First-principles data

We ran DFT-HSE06 on NbV2Ga2 in C2/m and found that its density of states within about 0.2 eV of the Fermi level is 0.378 states/eV per atom.

When a (110)-oriented TiNbPdZn surface in P4mm (5.9 Å thin film) is calculated with PET-OMAD-S (machine-learned potential), the surface energy is 1.84 J/m2.

When TiMnIrZn in F-43m is calculated with DFT (LDA) (remark: doubtful: it includes the strain energy of another functional's geometry), the formation energy is -0.29 eV/atom.

When Sc4BBr3Cl2 in P-1 is calculated with OFR2, the density of states within about 0.4 eV of the Fermi level is 0.393 states/eV per atom.

When Mg substituting for Si in Ta2Si in I4/mcm (1 in 8) is calculated with DFT-r2SCAN, the density of states within about 0.4 eV of the Fermi level is 0.565 states/eV per atom.

We ran r²SCAN+SOC on a (11-20)-oriented Ca4La surface in R-3m (3.8 Å thin film) (remark: doubtful: it includes the strain energy of another functional's geometry) and found that its surface energy is 0.65 J/m2.

We ran PBEsol+DMFT on D019 Fe3Ga in P6_3/mmc and found that its largest lasting moment of a d shell in the paramagnet is 1.669 μB and its largest instantaneous moment of a d shell is 2.287 μB.

We ran DFT (LDA) on a v_N^0 center (site 3 of 3) in In3AlN3As in P3m1 (32-atom supercell, elemental reference states) (remark: doubtful: it includes the strain energy of another functional's geometry) and found that its formation energy is 2.53 eV.